## YGaAl2O6 (space group R3)
SevenNet-0 (machine-learned potential) results
remark: without LO-TO splitting
top zone-centre optical mode: 689 cm⁻¹

## Sn2SSe2Te (space group P3m1)
PBE+D3(BJ) results
crystal density: 5.944 g/cm³
mean NN distance: 2.774 Å
unit cell dimension a: 3.823 Å
lattice constant c: 12.25 Å
average of the 6 shortest interatomic distances from the Sn site: 2.914 Å

## CoNiAl2 (space group P4/mmm), +3% biaxial strain in the (001) plane
LDA results
near-Fermi-level density of states (DOS, window half-width ≈ 0.2 eV): 0.660 states/eV per atom
mean Fermi speed: 3.509 10⁵ m/s

## SnSi6C7 (space group R3m), [1-100] axis strained uniaxially by +1.5%
GGA-PBEsol results
lattice constant c: 54.23 Å
crystal density: 3.928 g/cm³
mean NN distance: 1.899 Å
shortest C nearest-neighbour distance: 1.844 Å
longest C bond length in the first coordination shell: 2.048 Å
mean transverse strain ε_trans: -0.234 %

## ordered Ga0.5Al0.5P (space group R3m), under biaxial strain of -2.25% in the (11-20) plane
PET-MAD-S 1.6 (machine-learned potential) results
strain energy E_s: 11.15 meV atom⁻¹
mean biaxial stress (tension positive): -4.054 GPa

## ZrTa2N3 (space group C2/m), at 10 GPa
WC results
calculated E_g: 0.00 eV

## ordered PbS0.5Se0.5 (space group Pmm2)
MS2 results
effective mass of electrons: 0.14 m0

## Ni4Ta2O9 (space group P-3c1)
PBE+U results
largest on-site spin moment: 1.790 μB

## Al4Se3S (space group P3m1), +2.4% biaxial strain in the (0001) plane, other dimensions held
PBE+D3 results
calculated E_g: 1.12 eV

## ordered TlCl0.5Br0.5 (space group P4/mmm)
HSEsol results
calculated direct gap E_g,dir: 2.521 eV

## Ga2AlAs3 (space group P3m1), +2.4% biaxial (0001) strain at constant perpendicular cell length
GGA-PBEsol results
effective mass of electrons: 0.03 m0

## Cs2AlGaS4 (space group C2), under biaxial strain of +2.4% in the (001) plane
HSE06@PBE results
calculated E_g: 4.21 eV

## HfSiO4 (space group Imm2)
TPSS results
effective mass of electrons: 0.66 m0

## alpha-LiAlO2, under biaxial strain of +0.75% in the (0001) plane
GGA-PBEsol results
remark: without LO-TO splitting
top zone-centre optical mode: 705 cm⁻¹

## CrNb2CN2 (space group Immm), under biaxial strain of +1.2% in the (001) plane
PET-OMat-S (machine-learned potential) results
strain energy E_s: 4.216 meV atom⁻¹
mean biaxial stress (tension positive): 5.338 GPa

## SnSSe, two-dimensional (2D) nanosheet
r²SCAN results
remark: doubtful
E_vac − E_VBM: 6.30 eV